compound	symmetry	method	computed band gap with spin-orbit coupling [eV]
Ca4 Hg1 Sn2	R$\bar{3}$m	HSE	0.00